[r²SCAN with HSE06's shift] a-Al23.9Si9Zr4.5O62.7 (remark: a learned potential made the glass): calculated optical gap E_opt from Tauc extrapolation = 5.698 eV, refractive index at a wavelength of 633 nm = 1.683
[r²SCAN with HSE06's shift] amorphous Ge36As30Se34 (remark: a learned potential made the glass; this method failed a lab check: Tauc gap, between like materials): calculated optical gap E_opt from Tauc extrapolation = 0.868 eV
[r²SCAN with HSE06's shift] amorphous Sb43Ge24Se26Te7 (remark: a learned potential made the glass; this method failed a lab check: Tauc gap, between like materials): calculated optical gap E_opt from Tauc extrapolation = 0.468 eV
[r²SCAN with HSE06's shift] a-Si33.2B8.3O18.2N40.4 (remark: a learned potential made the glass): calculated optical gap E_opt from Tauc extrapolation = 4.764 eV, refractive index at a wavelength of 633 nm = 1.872
[r²SCAN with HSE06's shift] a-Hf21.5Ta10.1O68.4 (remark: a learned potential made the glass): calculated optical gap E_opt from Tauc extrapolation = 4.878 eV, refractive index at a wavelength of 633 nm = 2.117
[r²SCAN with HSE06's shift] a-Hf22.9Si6.7Ba5.6O64.8 (remark: a learned potential made the glass): calculated optical gap E_opt from Tauc extrapolation = 5.791 eV, refractive index at a wavelength of 633 nm = 1.904
[r²SCAN with HSE06's shift] a-Al31.6Mg10.5O57.9 (remark: a learned potential made the glass): calculated optical gap E_opt from Tauc extrapolation = 5.238 eV, refractive index at a wavelength of 633 nm = 1.657
[r²SCAN with HSE06's shift] a-Si33.9Zr7.4O10.6N48.1 (remark: a learned potential made the glass): calculated optical gap E_opt from Tauc extrapolation = 3.575 eV, refractive index at a wavelength of 633 nm = 2.104